Within GGA-PBEsol, the (100) surface of Al2PAs in Pmn21 (3.9 Å film) is found to have a computed lowest direct band-gap energy E$_{dir}$ of 2.039 eV.
Within GGA-PBEsol, the (10-10) surface of dhcp Pd in P63/mmc (9.5 Å film) is found to have a surface energy γ of 1.76 J/m². Experimentally, Pd (fcc, Fm-3m) has a mean surface energy of 2.1 J/m².
Within GGA-PBEsol, a neutral missing Ca atom (VCa) in fluoroperovskite CsCaF$_3$ (35-atom cell, from the pure elements) is found to have a defect formation enthalpy ΔH$_f$ of 13.69 eV.
Within LDA, a 2D form of Li$_3$AlGa$_2$S$_6$ in C2, monoclinic (1 layer) (remark: doubtful: it includes the strain energy of another functional's geometry) is found to have a cleavage energy E$_{cl}$ of 0.30 J/m².
Within GGA-PBEsol, Th$_2$Al in I4/mcm, tetragonal is found to have a bulk modulus B of 73 GPa.
A neutral S vacancy in Ge2STe in Pm (32-atom cell, from the pure elements) was studied in vdW-DF-cx (remark: doubtful: it includes the strain energy of another functional's geometry), where its defect formation enthalpy ΔH$_f$ equals 2.08 eV.
A Pb substitutional on Ge (PbGe) in ordered NiGe$_{0.25}$Si$_{0.75}$ in Pm, monoclinic (1 in 4) was studied in r²SCAN, where its D(E) averaged from about 0.4 eV below to about 0.4 eV above E$_F$ equals 0.263 states/eV per atom.
Within r²SCAN, a neutral Sn-on-Si antisite (site 4 of 4) in SnSi4Ge5 in Cm (30-atom cell, from the pure elements) (remark: doubtful: it includes the strain energy of another functional's geometry) is found to have a defect formation enthalpy ΔH$_f$ of 0.04 eV.